Calculated properties

Calculations on Co5H (C2221) with r2SCAN meta-GGA yield a crystallographic density Dx of 8.92 g cm⁻³, a cohesive energy per atom of 4.28 eV atom⁻¹ and a N(EF) of 0.64 per eV per atom.
With r2SCAN meta-GGA, we obtain for CsTcH8 (R3m) a crystallographic density Dx of 2.90 g cm⁻³, an energy relative to competing phases of 59 meV per atom and a cohesive energy per atom of 2.68 eV atom⁻¹.
With r2SCAN meta-GGA, we obtain for YNbN2 (P63/mmc) a crystallographic density Dx of 7.16 g cm⁻³ and a cohesive energy per atom of 6.68 eV atom⁻¹.
Calculations on Ba2FeRuO6 (P63mc) with r2SCAN meta-GGA yield a crystallographic density Dx of 6.43 g cm⁻³, an energy relative to competing phases of -10 meV per atom and a cohesive energy per atom of 5.40 eV atom⁻¹.